DFT results

compound; symmetry; system; theory; result
GaIn2P3; Cm; -; r²SCAN; mh* (harmonic average over directions) 0.200 mₑ
S2SnTe2Ti; -; sheet; r2SCAN+D3(BJ)-ATM; DOS within ~0.4 eV of EF 0.330 states/eV per atom